Task: estimate the r²SCAN result for Sr2CuAg3 [Fmmm, orthorhombic].
Answer: mean Bader effective charge QB of Sr 1.39 e, mean Bader effective charge QB of Cu -0.52 e and mean Bader effective charge QB of Ag -0.75 e

Task: estimate the r²SCAN result for CaAgSn2 [P4/mmm].
Answer: mean Bader effective charge QB of Ca 1.32 e, mean Bader effective charge QB of Ag -0.39 e and mean Bader effective charge QB of Sn -0.46 e